{"formula": "GeSi2C2Sn", "sg": "P3m1", "case": "neutral Ge vacancy, 24-atom cell", "xc": "DFT-PBEsol", "mean outward NN displacement Δr around the defect [Å]": -0.401, "max. displacement of host atoms [Å]": 0.498}
{"formula": "Ge4SSeTe2", "sg": "Cm", "case": "(010) surface, 6.0 Å thick", "xc": "HSE06@PBE", "IP [eV]": 5.01}
{"formula": "BaSrO2", "sg": "P4/mmm", "case": "(110) surface, 10.9 Å thick", "xc": "SevenNet-l3i5 (machine-learned potential)", "E_surf [J/m²]": 0.32}
{"formula": "L12 MgAg3", "sg": "Pm-3m", "case": "(111) surface, 9.4 Å film", "xc": "revPBE", "remark": "doubtful", "electronic density of states near the Fermi level (within about 0.2 eV) [states/eV per atom]": 0.479}
{"formula": "NaTaO3", "sg": "R3c", "case": "(11-20) surface, 8.2 Å film", "xc": "PBE0@PBE", "conduction band minimum below the vacuum level [eV]": 2.70}
{"formula": "α-TiCl3", "case": "ultrathin sheet, 1L", "xc": "PBE+D3(BJ)", "magnetization M [μB per atom]": 0.25}
{"formula": "cuprite Cu2O", "case": "(111) surface, 7.3 Å thick", "xc": "MACE-MPA-0 (machine-learned potential)", "E_surf [J/m²]": 0.79}
{"formula": "AgCuAl", "sg": "C2/m", "case": "(100) surface, 13.1 Å thick", "xc": "DFT (LDA)", "electronic density of states near the Fermi level (within about 0.2 eV) [states/eV per atom]": 0.316}
{"formula": "delafossite LaCuO2", "sg": "R-3m", "case": "(11-20) surface, 5.8 Å film", "xc": "MACE-MPA-0 (machine-learned potential)", "E_surf [J/m²]": 0.82}
{"formula": "Ag3Al", "sg": "I4/mmm", "case": "(100) surface, 6.0 Å film", "xc": "DFT-PBEsol", "E_surf [J/m²]": 1.22}
{"formula": "Nb2Al5Ga", "sg": "C222", "xc": "DFT-PBE", "electronic density of states near the Fermi level (within about 0.4 eV) [states/eV per atom]": 0.168, "ΔH_mix relative to NbGa3 (I4/mmm) and NbAl3 (I4/mmm) [meV per atom]": 0.356}
{"formula": "Ni4CuAgTe8", "sg": "F-43m", "xc": "DFT-PBE", "remark": "doubtful: it includes the strain energy of another functional's geometry", "E_f [eV per atom]": -0.16}
{"formula": "Ti8Al4CN3", "sg": "P-3m1", "case": "Ga substituting for Al (site 1 of 2), 8.33% Ga", "xc": "DFT-PBEsol", "electronic density of states near the Fermi level (within about 0.4 eV) [states/eV per atom]": 0.436}
{"formula": "Fe8CN", "sg": "Fm-3m", "xc": "AM05", "calculated energy gap [eV]": 0.00}
{"formula": "TaSe2", "sg": "C2/m", "xc": "DFT (r2SCAN)", "electronic density of states near the Fermi level (within about 0.2 eV) [states/eV per atom]": 0.394}
{"formula": "SnHf2GeO8", "sg": "P2", "xc": "DFT-PBEsol", "electron effective mass m* [mₑ]": 0.45}
{"formula": "α-GaN", "case": "C-on-N substitution, sublattice concentration 1/18", "xc": "DFT-PBE", "ΔE_sub [eV]": 3.37}
{"formula": "fluorite-type CoSi2", "sg": "Fm-3m", "xc": "DFT-PBEsol", "electronic density of states near the Fermi level (within about 0.2 eV) [states/eV per atom]": 0.338, "avg. Fermi velocity v_F [10⁵ m/s]": 7.565}
{"formula": "TiW2", "sg": "Cmmm", "xc": "DFT-PBE", "electronic density of states near the Fermi level (within about 0.2 eV) [states/eV per atom]": 0.978}
{"formula": "ZrTaWMoAl12", "sg": "Pmm2", "xc": "DFT-PBEsol", "average bond length from Zr to its 12 closest atoms [Å]": 2.846}
{"formula": "TiRuNiGa", "sg": "P4mm", "case": "(110) surface, 6.5 Å thick", "xc": "DFT-PBEsol", "nearest-neighbor distance averaged over all atoms [Å]": 2.492, "separation of the film's two opposite outermost atomic planes [Å]": 4.715, "shortest interatomic distance d_min [Å]": 2.387}
{"formula": "WMoSe2Te2", "sg": "Cm", "case": "ultrathin sheet, thickness of 2 layers", "xc": "HSE06@PBE", "IP [eV]": 4.97}
{"formula": "Zn3STe2", "sg": "I-4m2", "case": "(100) surface, 4.2 Å thick", "xc": "SevenNet-l3i5 (machine-learned potential)", "E_surf [J/m²]": 0.18}
{"formula": "MgIrAl2", "sg": "Fm-3m", "case": "Cu-on-Mg substitution, sublattice concentration 1/8", "xc": "DFT-PBE", "electronic density of states near the Fermi level (within about 0.4 eV) [states/eV per atom]": 0.275}
{"formula": "Nb", "sg": "Im-3m", "case": "(001) surface, 4.9 Å thick", "xc": "MS2", "remark": "doubtful: it includes the strain energy of another functional's geometry", "E_surf [J/m²]": 2.55, "experiment": "Nb (Im-3m): mean surface energy = 2.1 J/m² (high temperature, printed temperature unit doubtful)"}
{"formula": "SiSe2", "sg": "I-42d", "case": "(110) surface, 8.5 Å film", "xc": "HSE06@PBE", "IP [eV]": 6.83}
{"formula": "half-Heusler ZrCoBi", "case": "(110) surface, 10.9 Å thick", "xc": "DFT-PBE", "IP [eV]": 3.98}
{"formula": "Al2CS", "sg": "P3m1", "case": "(11-20) surface, 3.5 Å thick", "xc": "MACE-MPA-0+D3(BJ) (machine-learned potential)", "E_surf [J/m²]": 1.21}
{"formula": "NiPS4", "sg": "C2/m", "case": "sheet, 1 layer", "xc": "r2SCAN+rVV10", "magnetization M [μB per atom]": 0.17}
{"formula": "HfWN2", "sg": "P-6m2", "case": "O-on-N substitution, sublattice concentration 1/18", "xc": "DFT-PBE", "unit cell dimension a [Å]": 2.975, "c-axis lattice parameter [Å]": 5.731, "mean distance between the dopant and its 7 nearest neighbours [Å]": 2.353, "relative change in volume per atom [%]": 0.299}
{"formula": "FeB-type TiSi", "xc": "DFT-PBE", "electronic density of states near the Fermi level (within about 0.2 eV) [states/eV per atom]": 0.299}
{"formula": "MnSe", "sg": "R-3m", "case": "Sb-on-Mn substitution, sublattice concentration 1/14", "xc": "DFT (r2SCAN)", "remark": "doubtful: it includes the strain energy of another functional's geometry", "ΔE_sub [eV]": 3.20}